Calculated properties

Calculations on [ReO3(O2)]⁻ dissolved in water (roughly trigonal bipyramidal, singlet, ligand bound by 2 O; ligand, in any protonation state: peroxide) with B3LYP-D4/C-PCM with no outer waters yield a shortest Re–O(ligand) bond length of 1.939 angstrom, a longest bond length from Re to the ligand's O of 1.982 Å, a shortest bond length from Re to oxo of 1.724 Å and a longest bond length from Re to oxo of 1.739 Å.